Computed values

ωB97M-V//r²SCAN+rVV10 predicts that FNO on the (101) face of low-cristobalite SiO2 bearing 4.9 single silanol groups per nm² (undissociated, 0.61 molecules/nm²) (remark: the same calculation in r2SCAN+rVV10 missed its lab check) has a binding energy to the surface (negative if bound) of -0.47 eV.
ωB97M-V//r²SCAN+rVV10 predicts that SiH2(NEt2)2 adsorbed on bare monoclinic HfO2(-111) (undissociated, 0.57 molecules/nm²) (remark: not checked against measurements) has a binding energy to the surface (negative if bound) of -2.19 eV.
ωB97M-V//r²SCAN+rVV10 gives Zr(NMe2)4 adsorbed on fluorinated α-Al2O3(0001), with 15.3 bridging F per nm² (undissociated, 0.73 molecules/nm²) (remark: not checked against measurements) a binding energy to the surface (negative if bound) of -0.64 eV.
RPA+rSE@PBEsol//r²SCAN+rVV10 gives H2O adsorbed on Si(100)-(2×1), with one Br on each dimer atom (coverage 0.85 per nm², intact) (remark: not checked against measurements) a binding energy to the surface (negative if bound) of -0.36 eV.